RbPt2S2 in P-6m2 was studied in HSEsol, where its theoretical least direct gap equals 2.14 eV, its theoretical band gap with spin-orbit coupling equals 2.01 eV, its density equals 7.17 g/cm³ and its energy above competing phases equals 98 meV/atom.

O3-NaScO2 in R-3m was studied in HSE06, where its theoretical least direct gap equals 6.54 eV.

Al₃BO₆ in P2₁ was studied in HSE06, where its theoretical least direct gap equals 7.82 eV, its density equals 3.80 g/cm³ and its energy above competing phases equals 49 meV/atom.

PdO₂ (palladium dioxide) in P3̄m1 was studied in vdW-DF-cx, where its theoretical least direct gap equals 1.42 eV.

Within HSE06, CaGa2O(BO3)2 in R32 is found to have a theoretical least direct gap of 5.79 eV.

Within HSE06, BaLuO₄Sc in Cmcm is found to have a theoretical least direct gap of 5.17 eV.

AuBa₂N in P6₃/mmc was studied in HSE06, where its theoretical least direct gap equals 1.25 eV.

Within HSE06, Sc2RhAgBi2 in P-4m2 is found to have a theoretical least direct gap of 0.25 eV.